USb (Pm-3m): theory against experiment

### Bulk modulus
| source | value | notes |
|---|---|---|
| rVV10 | 76.41 GPa | calculated |
| PBEsol | 93.86 GPa | calculated |
| PET-OMat-S (machine-learned potential) | 74.8 GPa | calculated |
| r²SCAN | 82 GPa | calculated |
| r2SCAN+rVV10 | 86.7 GPa | calculated |
| lab | 84 GPa | 8-coordinate, high-pressure phase |